Simulation summary

## Hf_In-H complex near the a-HfO2/a-In2O3 interface, at a depth of 3.0 Å in amorphous In2O3 from interface 1
HISS results
remark: one site in one model; a metastable level in HSE06; the glass itself may hold the carrier; includes a wider rearrangement of the stack; the same calculation in HSE06 missed its lab check
+4/+3 trap level above the valence band edge of amorphous In2O3: 2.86 eV